Calculated properties

Within DFT (r2SCAN), Ga$_6$Ti$_5$Hf in Immm is found to have a unit cell dimension a of 3.995 angstrom, a lattice parameter b of 7.952 angstrom, a c-axis lattice parameter of 12.01 angstrom, a D$_{calc}$ of 7.278 g/cm³, an avg. NN distance r$_{NN}$ of 2.779 angstrom and a shortest interatomic distance of 2.758 angstrom.